We ran RPBE on Mn₃Co₂IrGe₆ (space group No. 65) (remark: doubtful: it includes the strain energy of another functional's geometry) and found that its energy relative to the composition-weighted average of MnCoGe₂ and MnIrGe₂ in their P6/mmm forms is -19.64 meV/atom.
We ran DFT-PBE on the (001) surface of MoSi2-type Au2Al (space group I4/mmm) (4.4 Å film) (remark: doubtful: it includes the strain energy of another functional's geometry) and found that its surface formation energy is 0.92 J/m^2.
We ran Stillinger-Weber (force field) on Hg₃Zn₂SeTe₄ (space group No. 160) (remark: without LO-TO splitting) and found that its highest-frequency Γ mode without LO–TO splitting is 289 1/cm.
We ran DFT-PBE on a neutral tin-on-selenium antisite in a sheet of SnSe₂ (under +0.5% of biaxial strain in its plane, 36-atom cell, Se-rich) and found that its defect formation enthalpy ΔHf is 1.79 eV.
We ran RPBE on neutral interstitial hydrogen in ordered Ta₀.₅Nb₀.₅P (space group No. 8) (24-atom cell, from the pure elements) (remark: doubtful: it includes the strain energy of another functional's geometry) and found that its defect formation enthalpy ΔHf is 0.22 eV.
When Zr₃WCo₂Si₃ (space group No. 38) is calculated with DFT-PBE, the average DOS within approximately ±0.4 eV of the Fermi level is 0.574 states/eV per atom.
When cadmium on the bismuth site (site 2 of 2) in Bi₂VAsO₈ (space group No. 5) (1 in 4) is calculated with DFT-PBE, the ΔE_sub is 2.00 eV.
When Hf₂ZrS₃ (space group No. 155) is calculated with DFT-PBE, the formation energy from the elements is -1.55 eV per atom.
We ran DFT (LDA) on B2 CoFe (110) (11.9 Å film) and found that its average DOS within approximately ±0.2 eV of the Fermi level is 0.739 states/eV per atom, its spin polarisation near the Fermi level is -55.23 % and its largest atomic spin magnetic moment is 2.828 μB.
We ran MACE-MPA-0 (machine-learned potential) on iron on the indium site in CsCl-type PdIn (1 in 16) and found that its ΔE_sub is 1.22 eV.
We ran DFT-PBE on Mg₄PdZn (100) (space group No. 12) (20.1 Å film) and found that its average DOS within approximately ±0.2 eV of the Fermi level is 0.353 states/eV per atom.
We ran DFT-PBE on the (100) surface of PtNiSi2 (space group Pmn21) (5.2 Å film) and found that its average DOS within approximately ±0.2 eV of the Fermi level is 0.472 states/eV per atom.
When a neutral Ti-on-Si antisite in CaTiSiO5 (space group C2/c) (32-atom cell, from the pure elements) is calculated with MACE-MPA-0+D3(BJ) (machine-learned potential), the defect formation enthalpy ΔHf is 0.05 eV.
We ran TPSS on Li₃NbTe₂S₂ (space group No. 35) and found that its formation energy from the elements is -0.92 eV per atom.
When LaBiScAlO6 (space group I-4) is calculated with SCAN, the calculated band gap Eg is 2.61 eV.
We ran MACE-MPA-0 (machine-learned potential) on CdMnTe₂ (112̄0) (space group No. 164) (4.1 Å film) and found that its surface formation energy is 0.03 J/m^2.
We ran DFT (LDA) on a free-standing 2D crystal of Cd₂MgZnCl₈ and found that its conduction band minimum below the vacuum level is 4.34 eV.
When Hf2Ti2C3N (space group R-3m) is calculated with PET-OMat-S (machine-learned potential), the modulus of rigidity (Hill average) is 171.6 GPa, the modulus of elasticity (Hill average) is 416.9 GPa, the elastic constant C11 is 478.8 GPa, the elastic constant C12 is 131.6 GPa, the elastic constant C13 is 128.3 GPa and the elastic constant C33 is 459.8 GPa.
When CrIr3Si4 (space group R3) is calculated with DFT (LDA), the average DOS within approximately ±0.4 eV of the Fermi level is 0.582 states/eV per atom, the spin polarisation near the Fermi level is 3.30 % and the largest atomic spin magnetic moment is 0.432 μB.
When PbSnSSe (112̄0) (space group No. 160) (6.4 Å film) is calculated with DFT (LDA), the conduction band minimum below the vacuum level is 4.23 eV.
We ran PET-OMat-S (machine-learned potential) on CoNiSi₂ (001) (space group No. 4) (13.3 Å film) and found that its surface formation energy is 1.14 J/m^2.
When Cu3Au-type Cu₃Pt (111) (6.5 Å film) is calculated with DFT (LDA) (remark: doubtful), the average DOS within approximately ±0.2 eV of the Fermi level is 0.302 states/eV per atom.
We ran PBE+D3(BJ) on a free-standing 2D crystal of ordered In₀.₅Ga₀.₅Se (space group No. 156) (4 layers) and found that its reciprocal of the direction-averaged inverse hole effective mass is 1.386 m_e.
We ran optB88-vdW on MnP-type PdGe (001) (space group No. 62) (9.3 Å film) and found that its work function Φ is 4.68 eV.
When nickel on the cobalt site in C15 TaCo₂ (space group No. 227) (1 in 16) is calculated with DFT-PBE, the average DOS within approximately ±0.4 eV of the Fermi level is 1.427 states/eV per atom, the spin polarisation near the Fermi level is -11.29 %, the net magnetic moment of the simulation cell (spin only) is 4.247 μB and the largest atomic spin magnetic moment is 0.341 μB.
When a neutral selenium interstitial in ordered GaTe₀.₅Se₀.₅ (space group No. 187) (32-atom cell, from the pure elements) is calculated with PBE+D3(BJ), the defect formation enthalpy ΔHf is 1.56 eV.
When neutral interstitial oxygen in ordered Sc₀.₇₅Al₀.₂₅N (space group No. 221) (32-atom cell) is calculated with DFT-PBE (remark: doubtful: the moment doesn't fit the electron count, so bands are partly filled on this k-mesh), the net magnetic moment of the simulation cell (spin only) is 1.85 μB and the largest atomic spin magnetic moment is 0.249 μB.
When antimony on the selenium site (site 2 of 3) in ordered WS₀.₅Se₁.₅ (space group No. 156) (1 in 12) is calculated with PBE+D3(BJ) (remark: doubtful), the net magnetic moment of the simulation cell (spin only) is 0.262 μB and the largest atomic spin magnetic moment is 0.041 μB.
We ran DFT-PBEsol on a (001)-oriented film of NaCl (about 14 Å thick, with K for the outermost Na) and found that its conduction band minimum below the vacuum level is 0.82 eV.
We ran r2SCAN+SOC on Al₃N₂As (100) (space group No. 44) (4.9 Å film) and found that its VBM depth below vacuum is 5.32 eV.
When a (100)-oriented film of LaZnSbO (about 8 Å thick (on the ordered crystal's own axes)) is calculated with WC, the conduction band minimum below the vacuum level is 2.47 eV.
We ran AM05 on ZrCuSi₂ (100) (space group No. 129) (3.7 Å film) and found that its average DOS within approximately ±0.2 eV of the Fermi level is 0.651 states/eV per atom.